DFT results

Formula & Symmetry & Case & Functional & Hole DOS effective mass (G0W0) [mₑ] \\
\hline
pyrochlore Y2Hf2O7 & Fd-3m & - & G0W0@r²SCAN, with spin-orbit coupling where it matters, at 300 K & 1.84 \\
Ga$_2$SiS & I$\bar{4}$2d & start: r²SCAN, carriers: holes & G0W0@r²SCAN, with spin-orbit coupling where it matters, at 300 K & 2.10 \\
Ag2ZnSnS4 & I-42m & - & G0W0@r²SCAN, with spin-orbit coupling where it matters, at 300 K & 1.30 \\
KCaBi & P4/nmm & - & G0W0@r²SCAN, with spin-orbit coupling where it matters, at 300 K & 4.44 \\
HgAg$_2$GeSeS$_3$ & Pmn2$_1$ & start: r²SCAN, carriers: holes & G0W0@r²SCAN, with spin-orbit coupling where it matters, at 300 K & 1.21 \\
GaAl3N4 & Pm & - & G0W0@r²SCAN, with spin-orbit coupling where it matters, at 300 K & 2.64 \\
Ta$_3$YO$_9$ & P2$_1$/m & start: r²SCAN, carriers: holes & G0W0@r²SCAN, with spin-orbit coupling where it matters, at 300 K & 2.50 \\
Y$_3$LaS$_6$ & P2$_1$/m & - & G0W0@r²SCAN, with spin-orbit coupling where it matters, at 300 K & 0.90 \\
ZnMgS$_2$ & Pna2$_1$ & start: r²SCAN, carriers: holes & G0W0@r²SCAN, with spin-orbit coupling where it matters, at 300 K & 2.08 \\